Simulation summary

compound; symmetry; system; observed; method; result
I1 In1 P1 Sc1; P4mm; at 4.5 GPa; -; rev-vdW-DF2; "density 5.771 g/cm^3; average nearest-neighbour interatomic distance 2.908 Å; distance from iodine to the closest atom in its first coordination shell 3.170 Å; maximum distance from I to its first-shell neighbors 3.170 Å; volumetric strain -23.77 %"
BaSrZrSnO6; P4/nmm; -; -; DFT (PBEsol); "density 6.268 g/cm^3; average nearest-neighbour interatomic distance 2.223 Å; lattice constant a 5.854 Å; unit-cell parameter c 8.209 Å"
CsNaCd8As6; Pmmm; -; -; DFT (PBE); "density 5.655 g/cm^3; average nearest-neighbour interatomic distance 2.891 Å; lattice constant a 4.550 Å; b lattice parameter 9.101 Å; unit-cell parameter c 10.67 Å; mean first-shell distance ⟨R⟩ for the As site 2.824 Å"
O6 Ru1 Sr2 Zr1; I4/m; -; -; DFT (r2SCAN); "density 5.901 g/cm^3; average nearest-neighbour interatomic distance 2.125 Å; lattice constant a 5.667 Å; unit-cell parameter c 8.123 Å; average Zr-site bond length (6 nearest neighbors) 2.073 Å"
Mo1 S4 Ti1; P-4m2; -; -; DFT (PBEsol); "density 4.401 g/cm^3; average nearest-neighbour interatomic distance 2.431 Å; lattice constant a 4.148 Å; unit-cell parameter c 5.965 Å; average Mo-site bond length (4 nearest neighbors) 2.423 Å"
Ga1 In1 S2; P63mc; -; -; PBE+D3(BJ); "density 4.327 g/cm^3; average nearest-neighbour interatomic distance 2.442 Å; lattice constant a 3.725 Å; unit-cell parameter c 15.88 Å; average S-site bond length (3 nearest neighbors) 2.442 Å"
Hf1 Pd3; R-3m; -; -; DFT (r2SCAN); "density 13.09 g/cm^3; average nearest-neighbour interatomic distance 2.787 Å; lattice constant a 5.617 Å; unit-cell parameter c 20.80 Å; average Pd-site bond length (12 nearest neighbors) 2.815 Å"
Al4SbAs3; Amm2; -; -; DFT (PBEsol); "density 3.856 g/cm^3; average nearest-neighbour interatomic distance 2.487 Å; lattice constant a 4.103 Å; b lattice parameter 8.214 Å; unit-cell parameter c 11.61 Å; average Sb-site bond length (4 nearest neighbors) 2.603 Å"
Cd4S3Se; Pm; -; -; DFT (PBEsol); "density 5.073 g/cm^3; average nearest-neighbour interatomic distance 2.534 Å; lattice constant a 6.792 Å; b lattice parameter 4.167 Å; unit-cell parameter c 7.225 Å; interaxial angle β in the conventional cell 90.04 °"
SnGe; P63/mmc; -; -; DFT (PBE); "density 6.353 g/cm^3; average nearest-neighbour interatomic distance 2.925 Å; lattice constant a 4.093 Å; unit-cell parameter c 6.895 Å; minimum Sn–neighbor distance d_min 2.925 Å"
Ge2 O6 Ti1 Zr1; P4mm; -; -; DFT (r2SCAN); "density 4.808 g/cm^3; average nearest-neighbour interatomic distance 1.977 Å; lattice constant a 3.861 Å; unit-cell parameter c 8.810 Å; average Ge-site bond length (4 nearest neighbors) 2.234 Å"
BaSrFe4Se6; Amm2; spins alternating (100) planes; -; DFT (PBE); "density 5.316 g/cm^3; average nearest-neighbour interatomic distance 2.526 Å"
Ag1 F3 K2; P-3m1; -; -; DFT (PBEsol); "density 3.945 g/cm^3; average nearest-neighbour interatomic distance 2.551 Å; lattice constant a 3.685 Å; unit-cell parameter c 8.701 Å; average K-site bond length (6 nearest neighbors) 2.624 Å"
Ga1 Li1 S1 Se1; I212121; -; -; DFT (PBEsol); "density 3.603 g/cm^3; average nearest-neighbour interatomic distance 2.367 Å; lattice constant a 5.655 Å; b lattice parameter 5.808 Å; unit-cell parameter c 10.54 Å; average Li-site bond length (4 nearest neighbors) 2.482 Å"
Ni5 Y1; P6/mmm; -; density = 7.76 g/cm³ (CaCu5 type, X-ray density from lattice constants), a = 4.893, c = 3.975 Å (hexagonal); DFT (PBEsol); "density 8.127 g/cm^3; average nearest-neighbour interatomic distance 2.458 Å; lattice constant a 4.809 Å; unit-cell parameter c 3.901 Å; average Y-site bond length (18 nearest neighbors) 2.990 Å"
Ba1 O6 Pb1 Zr2; P4/mmm; -; -; DFT (PBE); "density 6.977 g/cm^3; average nearest-neighbour interatomic distance 2.269 Å; lattice constant a 4.202 Å; unit-cell parameter c 8.398 Å; average Pb-site bond length (12 nearest neighbors) 2.965 Å"
In1 Ir1; Pm-3m; -; -; DFT (PBEsol); "density 15.37 g/cm^3; average nearest-neighbour interatomic distance 2.783 Å; lattice constant a 3.213 Å; average Ir-site bond length (8 nearest neighbors) 2.783 Å"
1T-HfS2; P-3m1; -; density = 6.18 g/cm³ (pycnometry), a = 3.635, c = 5.837 Å (octahedral coordination); PBE+D3(BJ); "density 6.204 g/cm^3; average nearest-neighbour interatomic distance 2.541 Å; lattice constant a 3.606 Å; unit-cell parameter c 5.768 Å; average Hf-site bond length (6 nearest neighbors) 2.541 Å"
In2GaNAs2; P3m1; -; -; DFT (PBEsol); "density 5.888 g/cm^3; average nearest-neighbour interatomic distance 2.291 Å; lattice constant a 3.926 Å; unit-cell parameter c 9.787 Å; average N-site bond length (4 nearest neighbors) 2.235 Å"
Pb2SbTaO6; Amm2; -; -; DFT (PBEsol); "density 8.779 g/cm^3; average nearest-neighbour interatomic distance 2.064 Å; lattice constant a 8.132 Å; b lattice parameter 6.182 Å; unit-cell parameter c 6.118 Å; average Ta-site bond length (4 nearest neighbors) 1.901 Å"
Ti4Cr4CN7; Amm2; -; -; DFT (PBEsol); "density 5.879 g/cm^3; average nearest-neighbour interatomic distance 2.041 Å; lattice constant a 4.166 Å; b lattice parameter 8.314 Å; unit-cell parameter c 8.309 Å; average Cr-site bond length (6 nearest neighbors) 2.070 Å"
Ag2 Cu1 Sn1; Fm-3m; -; -; DFT (PBE); "density 9.124 g/cm^3; average nearest-neighbour interatomic distance 2.865 Å; lattice constant a 6.617 Å; average Cu-site bond length (8 nearest neighbors) 2.865 Å"
Nb1 P2 Ta1; R-3m; -; -; DFT (r2SCAN); "density 8.630 g/cm^3; average nearest-neighbour interatomic distance 2.523 Å; lattice constant a 3.569 Å; unit-cell parameter c 17.58 Å; average P-site bond length (6 nearest neighbors) 2.528 Å"
Al2 Ni1 Ti1; I4/mmm; -; -; DFT (PBE); "density 4.694 g/cm^3; average nearest-neighbour interatomic distance 2.642 Å; lattice constant a 4.318 Å; unit-cell parameter c 6.091 Å; average Ni-site bond length (14 nearest neighbors) 2.817 Å"
Ag1 Au2 Pd1; F-43m; -; -; DFT (PBE); "density 14.61 g/cm^3; average nearest-neighbour interatomic distance 2.821 Å; lattice constant a 6.515 Å; average Pd-site bond length (8 nearest neighbors) 2.821 Å"
Mg2 S1 Se1; P-4m2; -; -; DFT (PBEsol); "density 2.729 g/cm^3; average nearest-neighbour interatomic distance 2.487 Å; lattice constant a 4.099 Å; unit-cell parameter c 5.782 Å; average Mg-site bond length (4 nearest neighbors) 2.509 Å"
rock-salt BaS; Fm-3m; uniaxially strained by +2% along [110]; unstrained BaS (cubic, Fm-3m): density = 4.25 g/cm³ (298 K); DFT (PBEsol); "density 4.361 g/cm^3; average nearest-neighbour interatomic distance 3.169 Å; distance from sulfur to the closest atom in its first coordination shell 3.169 Å; maximum distance from S to its first-shell neighbors 3.191 Å; avg. transverse strain ε_T -0.593 %"
LaLiOS; P4/nmm; -; -; DFT (PBEsol); "density 4.727 g/cm^3; average nearest-neighbour interatomic distance 2.389 Å; lattice constant a 3.974 Å; unit-cell parameter c 8.628 Å; average La-site bond length (4 nearest neighbors) 2.343 Å"
C1 Pb1 Sn1 Ta1; P3m1; -; -; rev-vdW-DF2; "density 10.64 g/cm^3; average nearest-neighbour interatomic distance 2.421 Å; lattice constant a 3.352 Å; unit-cell parameter c 16.64 Å; mean first-shell distance ⟨R⟩ for the Ta site 2.976 Å"
CSi3; P3; -; -; DFT (PBE); "density 2.671 g/cm^3; average nearest-neighbour interatomic distance 1.946 Å; lattice constant a 6.003 Å; unit-cell parameter c 5.754 Å; average C-site bond length (4 nearest neighbors) 1.898 Å"
Fe1 O6 Sr2 Ti1; P4/mmm; -; -; DFT (PBEsol); "density 5.507 g/cm^3; average nearest-neighbour interatomic distance 2.052 Å; lattice constant a 3.860 Å; unit-cell parameter c 7.587 Å; average Ti-site bond length (6 nearest neighbors) 1.936 Å"
Al2PSb; Ima2; -; -; DFT (PBEsol); "density 3.489 g/cm^3; average nearest-neighbour interatomic distance 2.455 Å; lattice constant a 8.218 Å; b lattice parameter 8.238 Å; unit-cell parameter c 11.63 Å"